Calculated properties

* m-hafnia, complex of a Si atom occupying a Hf lattice site and a Zr atom occupying a Hf lattice site, charge -1, spin 1/2, about C1 symmetry, nucleus: O with 1 Si at 1.67 Å and 2 Hf at 2.11 to 2.19 Å, 1.67 Å from the atom with the most spin: r2SCAN on HSE06 geometries (remark: in a test radical the isotropic part was over 25% off the all-electron value) isotropic hyperfine parameter a for ¹⁷O -64.9 MHz, anisotropic part b of the ¹⁷O hyperfine interaction (A∥ = a_iso + 2b) -8.49 MHz
* monoclinic zirconium dioxide in P21/c, complex of a La atom occupying a Zr lattice site and a Si atom occupying a Zr lattice site, charge 0, spin 1/2, about C1 symmetry, nucleus: O with 1 O at 2.13 Å and 3 Zr at 2.19 to 2.27 Å, with the most spin: DD-PBE0 on HSE06 geometries (remark: a lower, rearranged state exists) isotropic hyperfine parameter a for ¹⁷O -59.5 MHz, anisotropic part b of the ¹⁷O hyperfine interaction (A∥ = a_iso + 2b) -109 MHz, oxygen-17 quadrupole coupling constant (QCC) -11.2 MHz, Voronoi spin population of the atom 0.695 electrons